1. MgPbSe2 (R3m), (11-20) face, film thickness 6.0 Å: mBEEF (remark: doubtful: it includes the strain energy of another functional's geometry) surface energy 0.32 J/m2
2. CO5Ti4 (C2/m), (100) face, film thickness 6.1 Å: DFT-PBEsol surface energy 0.76 J/m2